Computed values

Ag at the Σ7 (321)[-111] symmetric tilt grain boundary in bcc Mo, substituting for Mo 0.8 Å from the boundary plane, one solute atom per 0.93 nm² by r2SCAN (remark: this method missed its lab check) -> segregation energy from substitutional solution in bulk molybdenum (negative when the solute is bound) -0.76 eV
one Mg atom on freestanding single-layer graphene hosting a DV(555-777) defect by rev-vdW-DF2 on r2SCAN+rVV10 geometries (remark: the same calculation in r2SCAN+rVV10 missed its lab check) -> E_bind at the most favourable binding site, free-atom reference, positive when bound 0.67 eV, ΔE_TS for atom permeation, referenced to the gas-phase atom 5.33 eV, energy at the most stable site relative to an adatom on the pristine sheet -0.51 eV, ΔE_TS for passing through the sheet (ref. adatom on pristine sheet) 5.48 eV
a-Al2O3 with an OH site density of 7.2 sites/nm², Mo(CO)6 adsorbed on a full inhibitor layer of 1-octanethiol (bound by OctSH + OH* → C8H17S* + H2O; 4.5 per nm²), less one molecule per cell,, 1.11 nm² supercell by r2SCAN+rVV10 (remark: not checked against measurements; one patch of a glass that a learned potential made; the slab has a lower form) -> adsorption energy for molecular (undissociated) adsorption, negative if favourable -0.48 eV
RuH(PF2)(PF3)2 adsorbate on Ru(0001) by r2SCAN+rVV10//rev-vdW-DF2 (remark: the same calculation in rev-vdW-DF2 missed its lab check) -> energy of formation from Ru(s), HF(g), PH3(g) and H2(g) -9.33 eV